First-principles data

amorphous InGaZnO_x (In/Ga/Zn molar ratio 1/1/2), O atom (of a hydroxyl; neighbours Zn at 1.96 Å (which has 4 O), In at 2.13 Å (5 O); H at 0.979 Å; 0.98 Å from the defect) at interstitial H (charge +1; as a hydroxyl; nearest metals Zn at 2.3 Å, In at 2.5 Å, Zn at 2.6 Å, In at 2.7 Å and Zn at 3.2 Å), broadening = 1 eV, energy calibrated to expt. ZnO peak by r2SCAN with a full core hole (remark: not checked against measurements; a learned potential made the glass) -> peak cross-section of the O K-edge absorption (the only peak) 1.42 Mb
a-HfO2 with 6.7 F/nm², reaction Hf(acac)* + F* + Hacac(g) → Hf(acac)2* + HF(g) at a top Hf atom (originally bonded to 5 F and 1 O), cell area 1.19 nm² by RPBE//r2SCAN+rVV10 (remark: not checked against measurements; a state may be metastable; crowded by its periodic images; one patch of a glass that a learned potential made; the surface is metastable, as it has a lower form) -> reaction energy of the ligand's uptake 1.06 eV
gaseous SiH3(OPh), name: (phenoxy)silane by ωB97M-V//ωB97X-D3(BJ) -> change in the cation's energy on relaxing from the neutral's geometry -0.36 eV
gas-phase reaction SnCl4(thf) → SnCl4 + THF, thf: tetrahydrofuran by a collision-limit estimate on CCSD(T)//PBE0-D3(BJ) (remark: not checked against measurements) -> log10 of an upper bound on the high-pressure rate constant in s⁻¹ (200 °C) 12.3